Simulation summary

Crystal	Symmetry	Case	Functional	Remark	Result
AlTcTi2(221) surface	Cmcm	-	r²SCAN	-	work function Φ 4.48 eV
Al2CuLa2NdO9	C2/c	-	HSE06	4f levels left out	theoretical min. direct gap 2.34 eV
BaFFeO2	P3_121	-	HSE06	-	theoretical energy band gap 4.24 eV
Mn2Fe8Hg3	P-4m2	-	r²SCAN	the magnetic order is undecided	highest magnetic moment on any atom 3.74 μB; magnetization 0.00 T; magnitude of the spin polarisation P at the Fermi energy 0.00 %; energy gain of the FM state over the most stable alternative spin configuration -1 meV per magnetic atom
Li10Mg3N10Zn7(110) surface	Pmn2_1	-	r²SCAN	-	E_surf 1.42 J/m²
Nb3O22S4V	P2	-	HSE06	-	theoretical energy band gap 2.75 eV
Se5S	C2	(110) surface	r2SCAN+rVV10	-	E_surf 0.17 J/m²
AgKO4SiZn	Pc	B replacing Si	the study of a defect (r2SCAN, against HSE06's band edges, with one trapped carrier's self-interaction removed)	-	impurity formation energy for a Fermi level at the center of the band gap 1.14 eV